{"formula": "(001)-oriented Ba2GaSe surface", "sg": "Cmcm, #63", "case": "9.1 Å thin film", "xc": "vdW-DF-cx", "electronic density of states near the Fermi level (within about 0.2 eV) [states/eV per atom]": 0.366}
{"formula": "Sc4BiAs2", "sg": "P21/m, #11", "xc": "optB86b-vdW", "electronic density of states near the Fermi level (within about 0.4 eV) [states/eV per atom]": 0.658}
{"formula": "(001)-oriented Ir2Rh surface", "sg": "I41/amd, #141", "case": "17.2 Å thin film", "xc": "PBEsol", "vacuum work function [eV]": 5.45}
{"formula": "hexagonal gallium(II) telluride", "sg": "P63/mmc, #194", "case": "Co incorporated on the Te sublattice (Co_Te), on 1 of 16 sublattice sites", "xc": "r2SCAN+D3(BJ)", "substitution energy E_sub [eV]": 3.77}
{"formula": "TaNbMo4P6", "sg": "P-6m2, #187", "case": "neutral Mo antisite on the Ta site (Mo_Ta), vs. pure elements, 48 atoms/cell", "xc": "HSE06", "remark": "doubtful: it includes the strain energy of another functional's geometry", "energy of formation [eV]": 0.63}
{"formula": "Mg4Ag3Ge", "sg": "R-3m", "case": "neutral Mg vacancy (14-fold site), 32-atom cell, from the pure elements", "xc": "HSE06", "remark": "doubtful: it includes the strain energy of another functional's geometry", "energy of formation [eV]": 1.13}
{"formula": "La2Au4GaSi3", "sg": "P-4m2, #115", "case": "Pb incorporated on the Si sublattice (Pb_Si) (4-fold site), on 1 of 12 sublattice sites", "xc": "rVV10", "remark": "doubtful: it includes the strain energy of another functional's geometry", "substitution energy E_sub [eV]": 0.41}
{"formula": "Pd2Ag7", "sg": "P-62m, #189", "case": "neutral Ag vacancy (V_Ag) (13-fold site), 27-atom simulation cell", "xc": "HSE06", "remark": "doubtful", "electronic density of states near the Fermi level (within about 0.4 eV) [states/eV per atom]": 0.214}
{"formula": "(110)-oriented RbAlS2 surface", "sg": "Ama2, #40", "case": "10.5 Å thin film", "xc": "HSE06", "surface energy [J/m²]": 0.53}
{"formula": "InGa7N7As", "sg": "Pm, #6", "case": "neutral N vacancy (V_N) (site 5 of 7), 32-atom simulation cell", "xc": "r2SCAN", "electronic density of states near the Fermi level (within about 0.4 eV) [states/eV per atom]": 0.113}
{"formula": "In6GaSb7", "sg": "P1", "case": "neutral Sb vacancy (site 1 of 7), 28-atom cell", "xc": "HSE06", "calculated gap between the highest occupied and lowest unoccupied levels [eV]": 0.000}
{"formula": "CaSn2Br6", "sg": "C2/m, #12", "case": "two-dimensional structure, 1-layer slab", "xc": "rVV10", "E_vac − E_VBM [eV]": 6.66}
{"formula": "Sn6Sb2TeSe3", "sg": "P-1, #2", "case": "Cl incorporated on the Se sublattice (Cl_Se) (site 2 of 2), on 1 of 9 sublattice sites", "xc": "optB88-vdW", "remark": "doubtful: it includes the strain energy of another functional's geometry", "substitution energy E_sub [eV]": -1.38}
{"formula": "Sc3Pd2In3", "sg": "P-62m, #189", "case": "Al incorporated on the In sublattice (Al_In), on 1 of 9 sublattice sites", "xc": "r2SCAN", "substitution energy E_sub [eV]": 0.18}
{"formula": "AlSnS2", "sg": "I4/mcm", "case": "(100) surface, 7.8 Å film", "xc": "LDA", "vacuum work function [eV]": 3.98}
{"formula": "Rh12CoNi3", "sg": "P4/mmm, #123", "xc": "PBEsol", "enthalpy of formation [eV atom⁻¹]": 0.05}
{"formula": "AcFePb2O6", "sg": "R3, #146", "case": "Ga incorporated on the Pb sublattice (Ga_Pb) (site 2 of 2), on 1 of 6 sublattice sites", "xc": "PBEsol+SOC", "remark": "doubtful: the moment doesn't fit the electron count, so bands are partly filled on this k-mesh", "total spin magnetic moment of the cell [Bohr magnetons]": 14.11, "max. atomic spin moment ms [Bohr magnetons]": 3.918, "largest orbital moment magnitude on any atom [Bohr magnetons]": 0.023}
{"formula": "Sc5Pd2As", "sg": "Fmmm, #69", "xc": "vdW-DF-cx", "electronic density of states near the Fermi level (within about 0.4 eV) [states/eV per atom]": 0.970}
{"formula": "Pt5Se8Te2", "sg": "P3m1, #156", "case": "neutral Pt antisite on the Te site (Pt_Te) (site 1 of 2), vs. pure elements, 45 atoms/cell", "xc": "r2SCAN+D3(BJ)", "remark": "doubtful", "energy of formation [eV]": 0.93}
{"formula": "Na2Li2V4SeS7", "sg": "Cm, #8", "xc": "HSE06", "average distance from S to its 3 nearest neighbors [angstrom]": 2.364, "average distance from Se to its 3 nearest neighbors [angstrom]": 2.456}
{"formula": "Sc3Pd2Al3Si", "sg": "P31m", "case": "neutral Sc vacancy, 54-atom cell", "xc": "r2SCAN", "average outward displacement of the defect's nearest neighbors [angstrom]": -0.035, "largest displacement of a host atom [angstrom]": 0.132}
{"formula": "(111)-oriented RhIn2 surface", "sg": "Fm-3m, #225", "case": "7.2 Å thin film", "xc": "r2SCAN+SOC", "calculated VBM–CBM gap [eV]": 0.00}
{"formula": "NiTi2O5", "sg": "Cmcm, #63", "xc": "HSE06", "calculated VBM–CBM gap [eV]": 3.23}
{"formula": "Al2S2ClBr", "sg": "Cm", "xc": "HSE06+D3", "lattice parameter a [angstrom]": 14.12, "unit-cell edge length b [angstrom]": 3.672, "lattice parameter c [angstrom]": 6.733}
{"formula": "(001)-oriented PdAuCu3 surface", "sg": "C2/c, #15", "case": "6.5 Å thin film", "xc": "r2SCAN", "vacuum work function [eV]": 4.96}
{"formula": "FePd2Zn", "case": "(110)-cut slab, ≈8 Å thick, Zn → Ga substitution at the outermost Zn sites", "xc": "r2SCAN", "magnetization M [Bohr magnetons per atom]": 0.87}
{"formula": "Zr3NbAl12", "sg": "P4mm, #99", "case": "Sn incorporated on the Al sublattice (Sn_Al) (site 2 of 8), on 1 of 24 sublattice sites", "xc": "rev-vdW-DF2", "electronic density of states near the Fermi level (within about 0.4 eV) [states/eV per atom]": 0.326}
{"formula": "Na3Ba2SrAsSb2", "sg": "Amm2, #38", "xc": "MS0", "CBM effective mass [m0]": 0.30}
{"formula": "Pb3Sn2SeTe4", "sg": "Cm, #8", "case": "neutral Pb vacancy (V_Pb) (site 2 of 3), vs. pure elements, 30 atoms/cell", "xc": "SevenNet-0 (machine-learned potential)", "energy of formation [eV]": 0.81}
{"formula": "Ba3ScTi2O9", "sg": "P-3m1, #164", "case": "neutral N interstitial (N_i), 30-atom simulation cell", "xc": "r2SCAN+D3(BJ)-ATM", "electronic density of states near the Fermi level (within about 0.4 eV) [states/eV per atom]": 0.001, "total spin magnetic moment of the cell [Bohr magnetons]": 1, "max. atomic spin moment ms [Bohr magnetons]": 0.374}
{"formula": "In2AlN3", "sg": "P63mc, #186", "case": "neutral Al vacancy (V_Al), 48-atom simulation cell", "xc": "HSE06", "calculated maximum bandgap in the neighbourhood of the Fermi energy [eV]": 1.251, "calculated gap between the highest occupied and lowest unoccupied levels [eV]": 1.251, "total spin magnetic moment of the cell [Bohr magnetons]": 3, "max. atomic spin moment ms [Bohr magnetons]": 0.587}
{"formula": "ScAu2AgGa2", "sg": "P-3m1, #164", "xc": "PET-OMAD-S (machine-learned potential)", "enthalpy of formation [eV atom⁻¹]": -0.48}